Calculated properties

## Ru₄Ge₃C in #146
PET-MAD-S 1.6+D3(BJ) (machine-learned potential) results
lowest ω_opt(Γ) (< 0 if imaginary): 122.3 cm^-1

## GaAl₂ in #164, +2.4% biaxial strain in the (0001) plane, other dimensions held
DFT (LDA) results
lowest ω_opt(Γ) (< 0 if imaginary): 53.25 cm^-1

## potarite (PdHg) in #123, +1.5% biaxial strain in the (001) plane
DFT-PBE results
lowest ω_opt(Γ) (< 0 if imaginary): 113.2 cm^-1

## ordered SnSe₀.₅Te₀.₅ in #166, at 3 GPa
DFT-PBE results
lowest ω_opt(Γ) (< 0 if imaginary): 32.89 cm^-1

## VO₂ in #136, on the lattice of SnO2
DFT-PBE results
lowest ω_opt(Γ) (< 0 if imaginary): -381.1 cm^-1

## MgCdCl4, sheet, +4% uniaxial strain in its plane, at right angles to a shortest lattice vector
DFT-PBEsol results
lowest ω_opt(Γ) (< 0 if imaginary): 68.39 cm^-1

## ordered GaTe₀.₂₅Se₀.₅S₀.₂₅ in #156, -3.6% biaxial strain in the (0001) plane
r²SCAN+D4 results
lowest ω_opt(Γ) (< 0 if imaginary): 16.74 cm^-1

## In₃PAs₂ in #156
PET-OMat-S (machine-learned potential) results
lowest ω_opt(Γ) (< 0 if imaginary): 39.70 cm^-1